DFT results

Gd-Ta co-doped m-HfO2 (P21/c), 3.12 cat% Gd and 3.12 cat% Ta, zero pressure, one Hf30GdTaO64 SQS by GGA-PBEsol (remark: not checked against measurements) -> average ion-clamped dielectric constant ε∞ 4.98
tetragonal (P42/nmc) HfO2 with La on 6.25% of the cation sites and compensating vacancies on 1.56% of the O sites, clamped to the polar phase's (111) plane at +2% biaxial strain, in its own lowest orientation, one quasi-random Hf30La2O63 cell by r2SCAN meta-GGA (remark: not checked against measurements; the tetragonal cell is distorted, and is tetragonal only on average) -> average ion-clamped dielectric constant ε∞ 4.64
P21/c monoclinic ZrO2 with 3.12% Al and 3.12% Ga cation-site substitution and 1.56% compensating O-site vacancies, zero pressure, one Zr30AlGaO63 SQS by r²SCAN+rVV10 (remark: not checked against measurements) -> average ion-clamped dielectric constant ε∞ 4.78
tetragonal (P42/nmc) ZrO2 with Ga on 6.25% of the cation sites and compensating vacancies on 1.56% of the O sites, clamped to the polar phase's (111) plane at +2% biaxial strain, in its own lowest orientation, one quasi-random Zr30Ga2O63 cell by r2SCAN meta-GGA (remark: not checked against measurements; the tetragonal cell is distorted, and is tetragonal only on average) -> average ion-clamped dielectric constant ε∞ 4.94
tetragonal (P42/nmc) HfO2 with uncompensated vacancies on 1.56% of the O sites, clamped to the polar phase's (001) plane at 0% biaxial strain, in its own lowest orientation, Hf32O63 cell by r2SCAN meta-GGA (remark: not checked against measurements) -> average ion-clamped dielectric constant ε∞ 4.86
tetragonal (P42/nmc) Hf0.5Zr0.5O2 co-doped with Y on 6.25% and Ga on 6.25% of the cation sites, with compensating vacancies on 3.12% of the O sites, zero pressure, one Hf14Zr14Y2Ga2O62 SQS by r2SCAN meta-GGA (remark: not checked against measurements; the tetragonal cell is distorted, and is tetragonal only on average; the cell is held, and may deform if free) -> average ion-clamped dielectric constant ε∞ 4.76
P42/nmc ZrO2 containing 12.5 cation% Mo and compensating cation vacancies on 6.25% of the cation sites, zero pressure, one Zr26Mo4O64 SQS by GGA-PBEsol (remark: not checked against measurements; the tetragonal cell is distorted, and is tetragonal only on average) -> average ion-clamped dielectric constant ε∞ 5.69
tetragonal (P42/nmc) HfO2, clamped to the polar phase's (111) plane at -1% biaxial strain, in its own lowest orientation by GGA-PBEsol (remark: not checked against measurements) -> average ion-clamped dielectric constant ε∞ 5.18
monoclinic (P21/c) Hf0.25Zr0.75O2 with Ge on 6.25% of the cation sites, stress-free, one quasi-random Zr23Hf7Ge2O64 cell by r2SCAN meta-GGA (remark: not checked against measurements) -> average ion-clamped dielectric constant ε∞ 4.74
tetragonal P42/nmc Hf0.5Zr0.5O2 with Ce substituting 6.25% of the cations, zero pressure, one Hf15Zr15Ce2O64 SQS by HSE06 hybrid DFT (remark: not checked against measurements) -> average ion-clamped dielectric constant ε∞ 4.67
Gd-doped tetragonal (P42/nmc) Hf0.5Zr0.5O2 with Gd on 12.5% of cation sites and compensating vacancies on 3.12% of O sites, lattice-matched to the polar phase's (111) plane under 0% biaxial strain, own minimum-energy orientation, cation disorder from a single Hf14Zr14Gd4O62 SQS by GGA-PBEsol (remark: not checked against measurements; the tetragonal cell is distorted, and is tetragonal only on average; nearer to cubic than to tetragonal) -> average ion-clamped dielectric constant ε∞ 5.25
Mg-doped m-HfO2 (P21/c), 9.38 cat% Mg, with 4.69% compensating O vacancies, zero pressure, one Hf29Mg3O61 SQS by GGA-PBEsol (remark: not checked against measurements) -> average ion-clamped dielectric constant ε∞ 4.72
Pca2_1 ZrO2:(Y,Sc) with 3.12% Y and 3.12% Sc on the cation sublattice and 1.56% charge-compensating V_O on the O sublattice, zero pressure, one Zr30YScO63 SQS by GGA-PBEsol (remark: not checked against measurements) -> average ion-clamped dielectric constant ε∞ 5.43
vacancy-compensated Gd-doped Pca2₁ HfO2, Gd on 6.25% of cation sites and vacancies on 1.56% of O sites, zero pressure, one Hf30Gd2O63 SQS by r²SCAN+rVV10 (remark: not checked against measurements) -> average ion-clamped dielectric constant ε∞ 4.69
Ga,Ta-codoped polar orthorhombic ZrO2 (Pca2₁) with 12.5% Ga and 12.5% Ta on the cation sites, zero pressure, one Zr24Ga4Ta4O64 SQS by DFT-LDA (remark: not checked against measurements) -> average ion-clamped dielectric constant ε∞ 5.50
P21/c monoclinic Hf0.5Zr0.5O2 with 6.25% La and 6.25% Ga cation-site substitution and 3.12% compensating O-site vacancies, zero pressure, one Hf14Zr14La2Ga2O62 SQS by HSE06 hybrid DFT (remark: not checked against measurements) -> average ion-clamped dielectric constant ε∞ 4.30